| formula | symmetry | case | theory | remark | result |
|---|---|---|---|---|---|
| lead antimonate | Imma | - | DFT-PBEsol | - | heat of formation -1.39 eV/atom |
| NiTiBaAs₂ | I4̄m2 | - | DFT-PBEsol | without LO-TO splitting | ω_max(Γ) 317 1/cm |
| Li2CdI4 | I-42m | - | BEEF-vdW | doubtful: the result may have an error that comes from the set-up or the analysis; without LO-TO splitting | ω_max(Γ) 251 1/cm |
| Ge₃SnO₈ | C2/m | - | DFT-r2SCAN | - | avg. NN distance at the Sn site (6 neighbors) 2.034 Å |
| CuRh₂Y₂ | Immm | - | DFT-r2SCAN | without LO-TO splitting | ω_max(Γ) 222 1/cm |
| AgAuF₆ | R3̄ | - | DFT-HSE06 | - | heat of formation -1.03 eV/atom |
| Pb₃MgS₂Se₂ | R3m | - | DFT-r2SCAN | - | V/N 25.8 Å3/atom |
| Ag2ZrCl6 | R-3 | - | DFT-r2SCAN | - | a-axis length 6.682 Å; unit-cell parameter c 17.72 Å; D_calc 3.778 g cm⁻³; mean nearest-neighbour distance 2.511 Å |
| AlInSTe | Pm | -0.5% biaxial strain in the (001) plane | DFT (LDA) | - | computed E_gap 0.58 eV |
| YTeBr | P4/nmm | on the lattice of YTeCl | DFT-PBEsol | - | computed lowest direct bandgap 0.290 eV |
| Al₆TaCu | P4/mmm | on the lattice of TiTaAl6 | DFT-HSE06 | - | computed E_gap 0.00 eV |
| Al₃Ir₂Lu | P6/mmm | - | LDA (VWN) | - | D(E) averaged from about 0.2 eV below to about 0.2 eV above EF 0.549 states/eV per atom |
| Ge₂SiC | P4̄m2 | at 3 GPa | DFT (LDA) | - | D(E) averaged from about 0.2 eV below to about 0.2 eV above EF 0.062 states/eV per atom |
| GaCoMg | I4mm | - | PBEsol+SOC | - | D(E) averaged from about 0.2 eV below to about 0.2 eV above EF 0.496 states/eV per atom; largest local magnetic moment (spin contribution) 0.490 μB; maximum on-site orbital magnetic moment (absolute value) 0.027 μB |
| GaKGeSe₄ | I4̄ | - | DFT-PBEsol | - | K0 18 GPa |
| Zr4InGeN2 | P-6m2 | - | WC | - | D(E) averaged from about 0.2 eV below to about 0.2 eV above EF 0.422 states/eV per atom |
| InNaCs₂H₆ | Fm3̄m | - | DFT-r2SCAN | - | static dielectric constant ε0 9.8 |
| Ge₃Si | P4̄m2 | at 6 GPa | DFT (LDA) | doubtful | effective mass of electrons 0.38 mₑ |
| BaTiN2 | I-42d | at 10 GPa | DFT-r2SCAN | - | V/N 15.6 Å3/atom |
| PbCd3Se2Te2 | Cm | - | DFT-r2SCAN | - | wavenumber of the lowest-lying optical phonon at the Brillouin zone centre (negative if imaginary) 44.38 1/cm |
| CdGeAsSb | Cc | - | DFT-PBEsol | without LO-TO splitting | ω_max(Γ) 250 1/cm |
| CuLuO₂ | R3̄m | +1% biaxial strain in the (10-10) plane | DFT-r2SCAN | - | strain energy Es 2.598 meV/atom; average of the two in-plane principal stresses (tension taken as positive) 2.843 GPa |
| sodalite-type Mg₄P₆N₁₂S | - | - | MS1 | - | computed lowest direct bandgap 5.785 eV |
| AlCuNi₂ | Pmmm | - | DFT-HSE06 | without LO-TO splitting | ω_max(Γ) 327 1/cm |